Computed values

When the reaction Zr* + 4 F* + 3 Si(CH3)3(OCH3)(g) → Zr vacancy + ZrF(OCH3)3(g) + 3 SiF(CH3)3(g) at a top Zr atom (originally bonded to 6 F) on β-ZrF4(100) (1.54 nm² cell) is calculated with ωB97M-V//r²SCAN+rVV10 (remark: r2SCAN+rVV10 missed its lab check on which materials etch), the overall reaction energy, normalised to the number of atoms removed is 3.23 eV.
When the reaction Hf* + 4 F* + 3 SiBr4(g) → HfFBr3(g) + 3 SiFBr3(g) at the added Hf atom (originally bonded to 6 F) on HfF4 (100) with one HfF4 unit added (1.52 nm² cell) is calculated with ωB97M-V//r²SCAN+rVV10 (remark: r2SCAN+rVV10 missed its lab check on which materials etch), the overall reaction energy, normalised to the number of atoms removed is 1.13 eV.
We ran HSE06-D3(BJ)//r²SCAN+rVV10 on the reaction Hf* + 4 Cl* + 2 HBr(g) → Hf vacancy + HfCl2Br2(g) + 2 HCl(g) at a top Hf atom (originally bonded to 4 O and 3 Cl) on chlorinated monoclinic HfO2(-111), with 9.2 Cl per nm² (1.31 nm² cell) (remark: r2SCAN+rVV10 missed its lab check on which materials etch; includes the strain of a crowded layer; may include a rearrangement of the surface) and found that its overall reaction energy, normalised to the number of atoms removed is 1.84 eV.
When the reaction Mg* + 2 F* + HCOOH(g) → Mg vacancy + MgF(HCOO)(g) + HF(g) at a top Mg atom (originally bonded to 5 F) on MgF2 (110) surface (1.58 nm² cell) is calculated with rev-vdW-DF2//r²SCAN+rVV10 (remark: r2SCAN+rVV10 missed its lab check on which materials etch), the overall reaction energy, normalised to the number of atoms removed is 5.06 eV.
We ran ωB97M-V//r²SCAN+rVV10 on the reaction Al* + 3 Hhfac(g) → Al vacancy holding 3 H + Al(hfac)3(g) at a top Al atom (originally bonded to 3 O) on bare a-Al2O3 slab (1.11 nm² cell) (remark: r2SCAN+rVV10 missed its lab check on which materials etch; one patch of a glass that a learned potential made) and found that its overall reaction energy, normalised to the number of atoms removed is -4.17 eV.
When the etch reaction AlF3(s) + 2 HCOOH(g) → AlF(HCOO)2(g) + 2 HF(g) of bulk AlF3 [R-3c] is calculated with RPBE//r²SCAN+rVV10 (remark: only r2SCAN+rVV10 has a lab check's verdict), the overall reaction energy, normalised to the number of atoms removed is 1.92 eV.
When the reaction Ga* + 3 F* + 2 Si(CH3)3(OCH3)(g) → Ga vacancy + GaF(OCH3)2(g) + 2 SiF(CH3)3(g) at a top Ga atom (originally bonded to 5 F) on GaF3(01-12) slab at its fivefold-coordinated site (2.01 nm² cell) is calculated with ωB97M-V//r²SCAN+rVV10 (remark: r2SCAN+rVV10 missed its lab check on which materials etch), the overall reaction energy, normalised to the number of atoms removed is 3.98 eV.
We ran r²SCAN+rVV10 on the reaction La* + 3 F* + 2 CH4(g) → La vacancy + LaF(CH3)2(g) + 2 HF(g) at a top La atom (originally bonded to 9 F) on LaF3 (0001) surface (1.33 nm² cell) (remark: this method missed its lab check on which materials etch) and found that its overall reaction energy, normalised to the number of atoms removed is 12.04 eV.
When the etch reaction SnF4(s) + NH3(g) → SnF4(NH3)(g) of bulk SnF4 [I4/mmm] is calculated with ωB97M-V//r²SCAN+rVV10 (remark: only r2SCAN+rVV10 has a lab check's verdict), the overall reaction energy, normalised to the number of atoms removed is 0.67 eV.
We ran rev-vdW-DF2//r²SCAN+rVV10 on the reaction Ga* + 3 F* + 2 H2(g) → Ga vacancy + GaH2F(g) + 2 HF(g) at a top Ga atom (originally bonded to 3 F and 2 O) on fluorinated β-Ga2O3(010), with 11.6 F per nm² (1.37 nm² cell) (remark: r2SCAN+rVV10 missed its lab check on which materials etch; the surface is metastable, as it has a lower form) and found that its overall reaction energy, normalised to the number of atoms removed is 4.93 eV.
When the reaction Ni* + 2 Cl* + 2 Hdmae(g) → Ni vacancy + Ni(dmae)2(g) + 2 HCl(g) (dmae = 2-dimethylaminoethoxide) at a top Ni atom (originally bonded to 5 Cl) on NiCl2 (10-14) surface (1.44 nm² cell) is calculated with rev-vdW-DF2//r²SCAN+rVV10 (remark: r2SCAN+rVV10 missed its lab check on which materials etch; another spin state is close in energy), the overall reaction energy, normalised to the number of atoms removed is 2.12 eV.
When the reaction Zr* + 4 F* + 4 Sn(acac)2(g) → Zr vacancy + Zr(acac)4(g) + 4 SnF(acac)(g) at a top Zr atom (originally bonded to 6 F) on β-ZrF4(-111) (1.80 nm² cell) is calculated with RPBE//r²SCAN+rVV10 (remark: r2SCAN+rVV10 missed its lab check on which materials etch), the overall reaction energy, normalised to the number of atoms removed is 0.23 eV.
We ran ωB97M-V//r²SCAN+rVV10 on the reaction In* + 3 F* + 3 SiH4(g) → In vacancy + InH3(g) + 3 SiH3F(g) at a top In atom (originally bonded to 6 F) on InF3 (01-12) surface (1.17 nm² cell) (remark: r2SCAN+rVV10 missed its lab check on which materials etch) and found that its overall reaction energy, normalised to the number of atoms removed is 2.55 eV.
We ran r²SCAN+rVV10 on the reaction Sn* + 4 F* + 4 CH4(g) → Sn vacancy + Sn(CH3)4(g) + 4 HF(g) at a top Sn atom (originally bonded to 5 O and 1 F) on fluorinated rutile SnO2 (110) facet with 9.3 × 10¹⁴ F atoms/cm² (1.29 nm² cell) (remark: this method missed its lab check on which materials etch; sensitive to the slab's thickness; the last uptake includes an O atom's return to its site) and found that its overall reaction energy, normalised to the number of atoms removed is 9.30 eV.